Calculated properties

Sc$_5$Pt$_4$Au (P4/mmm) by r2SCAN → average Bader volume of Sc 10.2 Å³, average Bader volume of Pt 25.6 Å³, average Bader volume of Au 26.7 Å³
AgBiPtTe3 (Pnma) by r2SCAN+rVV10 → average Bader volume of Ag 21.0 Å³, average Bader volume of Bi 26.7 Å³, average Bader volume of Pt 22.7 Å³, average Bader volume of Te 31.0 Å³
Mg3Si6P8 (P4332) by r2SCAN → average Bader volume of Mg 7.0 Å³, average Bader volume of Si 11.1 Å³, average Bader volume of P 34.0 Å³
MnSc$_3$N$_4$ (Cmmm) by r2SCAN → average Bader volume of Mn 8.8 Å³, average Bader volume of Sc 8.5 Å³, average Bader volume of N 13.2 Å³
Ca$_2$MgBi$_2$ (Ibam) by r2SCAN+rVV10 → average Bader volume of Ca 16.6 Å³, average Bader volume of Mg 7.7 Å³, average Bader volume of Bi 59.0 Å³
Sr2Co2Si2C (C2/m) by r2SCAN → average Bader volume of Sr 18.5 Å³, average Bader volume of Co 15.5 Å³, average Bader volume of Si 23.2 Å³, average Bader volume of C 14.3 Å³
Pd$_3$Au$_2$Ga (Cmmm) by r2SCAN → average Bader volume of Pd 15.6 Å³, average Bader volume of Au 17.8 Å³, average Bader volume of Ga 11.4 Å³
Zr$_2$Ti (Cmcm) by r2SCAN → average Bader volume of Zr 23.3 Å³, average Bader volume of Ti 17.6 Å³
SrHf(PO4)2 (C2/c) by r2SCAN → average Bader volume of Sr 18.0 Å³, average Bader volume of Hf 9.9 Å³, average Bader volume of P 2.8 Å³, average Bader volume of O 16.4 Å³
Zr$_6$CO$_2$N$_3$ (C2/m) by r2SCAN → average Bader volume of Zr 12.0 Å³, average Bader volume of C 14.2 Å³, average Bader volume of O 12.0 Å³, average Bader volume of N 12.4 Å³
Tl$_2$YInCl$_6$ (R3) by r2SCAN+rVV10 → average Bader volume of Tl 33.5 Å³, average Bader volume of Y 13.9 Å³, average Bader volume of In 29.5 Å³, average Bader volume of Cl 32.2 Å³
BaYAuSe$_3$ (Pnma) by r2SCAN+rVV10 → average Bader volume of Ba 26.5 Å³, average Bader volume of Y 14.9 Å³, average Bader volume of Au 22.6 Å³, average Bader volume of Se 32.6 Å³
LaMg14Al (Amm2) by r2SCAN → average Bader volume of La 35.3 Å³, average Bader volume of Mg 21.0 Å³, average Bader volume of Al 48.1 Å³
La$_5$Sn$_3$As (P6$_3$/mcm) by r2SCAN → average Bader volume of La 25.9 Å³, average Bader volume of Sn 45.3 Å³, average Bader volume of As 30.0 Å³
BaHfBi$_2$ (R-3m) by r2SCAN+rVV10 → average Bader volume of Ba 29.5 Å³, average Bader volume of Hf 18.1 Å³, average Bader volume of Bi 43.5 Å³
CuZn(SeO$_3$)$_2$ (P2$_1$/c) by r2SCAN+U → average Bader volume of Cu 9.6 Å³, average Bader volume of Zn 9.5 Å³, average Bader volume of Se 12.3 Å³, average Bader volume of O 12.1 Å³